First-principles data

* YZrN2 in P4/mmm, neutral zirconium-on-yttrium antisite, 32-atom cell, from the pure elements: DFT-LDA formation enthalpy -0.35 eV
* Rb2NaMnH6 in P-3m1, neutral Rb vacancy, 60-atom cell, from the pure elements: r2SCAN+rVV10 formation enthalpy 1.54 eV
* Rb5AgSb2 in R-3m, neutral antimony vacancy defect, 32-atom cell, from the pure elements: r²SCAN formation enthalpy 3.46 eV
* Y5AgCu2 in I4/mcm, neutral yttrium vacancy defect (12-fold site), 32-atom cell, from the pure elements: TM (remark: doubtful: it includes the strain energy of another functional's geometry) formation enthalpy 2.23 eV
* Ba4Zn3Ge in Pmm2, neutral Zn-on-Ge antisite, 32-atom cell, from the pure elements: MACE-MPA-0 (machine-learned potential) (remark: doubtful: it relaxed to a cell whose proportions differ from the given one's by over 8%) formation enthalpy 0.94 eV
* TaMo in P4/nmm, neutral Mo vacancy (14-fold site), 32-atom cell, Ta-rich: r2SCAN+rVV10 (remark: doubtful: it includes the strain energy of another functional's geometry) formation enthalpy 3.94 eV
* Ni2AuZn in P4/mmm, neutral gold-on-zinc antisite, 32-atom cell, from the pure elements: r²SCAN formation enthalpy 1.17 eV
* Ba2ZnSi3 in Fmmm, neutral silicon vacancy defect (site 2 of 2), 24-atom cell, from the pure elements: MACE-MPA-0 (machine-learned potential) formation enthalpy 1.50 eV
* Mo3VSe8 in Pmm2, neutral selenium vacancy defect (site 2 of 4), 24-atom cell, from the pure elements: rMS-RPBEl (remark: doubtful: it includes the strain energy of another functional's geometry) formation enthalpy 2.32 eV
* MgZnO2 in P-42_1m, neutral oxygen vacancy defect (next to 1 Mg and 3 Zn), 32-atom cell, from the pure elements: DFT-LDA (remark: doubtful: it includes the strain energy of another functional's geometry) formation enthalpy 4.69 eV
* Au14CuGe in Amm2, neutral germanium-on-gold antisite (site 4 of 7), 32-atom cell, from the pure elements: r²SCAN formation enthalpy 0.47 eV
* Y2Ir3Zn in R-3m, neutral iridium-on-yttrium antisite, 24-atom cell, from the pure elements: r²SCAN formation enthalpy 2.65 eV
* KInP in C2/m, neutral indium vacancy defect, 36-atom cell, from the pure elements: r2SCAN+D4 (remark: doubtful: it includes the strain energy of another functional's geometry) formation enthalpy 2.78 eV
* Ga2BAs3 in I-4m2, neutral gallium-on-arsenic antisite (next to 4 Ga), 54-atom cell, from the pure elements: r²SCAN (remark: doubtful) formation enthalpy 1.89 eV
* Cd2Zn2SeTe3 in Pm, neutral cadmium vacancy defect (next to 2 Se and 2 Te), 32-atom cell, from the pure elements: HSE (remark: doubtful: it includes the strain energy of another functional's geometry) formation enthalpy 3.62 eV
* InAl5As5Sb in Pm, neutral antimony interstitial, 24-atom cell, from the pure elements: optB88-vdW formation enthalpy 3.67 eV